Computed values

tetragonal CaCdGe (P4/nmm) | AM05 | density of electronic states g(E) within roughly 0.4 eV on either side of the Fermi level: 0.261 states/eV per atom
monoclinic TaAg (C2/m) | WC | density of electronic states g(E) within roughly 0.4 eV on either side of the Fermi level: 0.890 states/eV per atom
monoclinic RhInO₄ (P2₁/c) | rMS-RPBEl | density of electronic states g(E) within roughly 0.4 eV on either side of the Fermi level: 0.624 states/eV per atom
tetragonal W₂Ni (I4/mcm) | optB86b-vdW | density of electronic states g(E) within roughly 0.4 eV on either side of the Fermi level: 0.944 states/eV per atom
cubic Ti₄Ir₃PtGe₄ (P-43m) | r2SCAN meta-GGA | density of electronic states g(E) within roughly 0.4 eV on either side of the Fermi level: 0.968 states/eV per atom | Hill-averaged shear modulus G_H: 49.61 GPa | isotropic Young's modulus in the Voigt–Reuss–Hill (VRH) scheme: 135.9 GPa | ω_max(Γ) of the simulation cell: 278.0 cm⁻¹ | TiPtGe–TiIrGe mixing energy (F-43m endmembers as reference): -2.056 meV per atom | ν_VRH: 0.370
monoclinic NbSn₂PtS₈ (P2/m) | optPBE-vdW | density of electronic states g(E) within roughly 0.4 eV on either side of the Fermi level: 0.297 states/eV per atom
BaPd4O8 (R-3m), on the lattice of BaNi4O8 | PBEsol+SOC (remark: doubtful: a missing or small moment may come from starting with too little spin, or none) | density of electronic states g(E) within roughly 0.4 eV on either side of the Fermi level: 0.650 states/eV per atom
HfSi5C4Ge2 (P3m1) | DFT-LDA | density of electronic states g(E) within roughly 0.4 eV on either side of the Fermi level: 0.235 states/eV per atom
Sn4Se3S3 (P2/m) | rVV10 | density of electronic states g(E) within roughly 0.4 eV on either side of the Fermi level: 0.467 states/eV per atom | ω_max(Γ) of the simulation cell: 238.1 cm⁻¹ | Sn₂Se₃–Sn₂S₃ mixing energy (R-3m endmembers as reference): 6.592 meV per atom
orthorhombic TaCoNi (Imma) | HSE06 hybrid DFT | density of electronic states g(E) within roughly 0.4 eV on either side of the Fermi level: 0.535 states/eV per atom | Hill-averaged shear modulus G_H: 113.7 GPa | isotropic Young's modulus in the Voigt–Reuss–Hill (VRH) scheme: 297.0 GPa | ω_max(Γ) of the simulation cell: 415.8 cm⁻¹ | ν_VRH: 0.306 | speed of sound (longitudinal, polycrystalline): 5.537 km/s
monoclinic NiB (C2/m) | r²SCAN+rVV10 | density of electronic states g(E) within roughly 0.4 eV on either side of the Fermi level: 0.287 states/eV per atom
orthorhombic Mg₆La₄CdAg (Fmm2) | BEEF-vdW | density of electronic states g(E) within roughly 0.4 eV on either side of the Fermi level: 0.924 states/eV per atom
tetragonal Au₂InBi₂Sb (P-4m2) | HSE06 hybrid DFT | density of electronic states g(E) within roughly 0.4 eV on either side of the Fermi level: 0.385 states/eV per atom
orthorhombic Sc₂ZrPd₃ (Immm) | DFT (PBEsol) | density of electronic states g(E) within roughly 0.4 eV on either side of the Fermi level: 0.612 states/eV per atom | ω_max(Γ) of the simulation cell: 228.8 cm⁻¹
cubic Zn₃PtSn₈ (Pm-3m) | MS1 (remark: doubtful) | density of electronic states g(E) within roughly 0.4 eV on either side of the Fermi level: 0.486 states/eV per atom
FeRh2In (R-3m) | AM05+SOC (remark: not the ground state) | density of electronic states g(E) within roughly 0.4 eV on either side of the Fermi level: 1.038 states/eV per atom | largest local magnetic moment (spin contribution): 3.253 μB | maximum magnitude of the site-projected orbital moment: 0.092 μB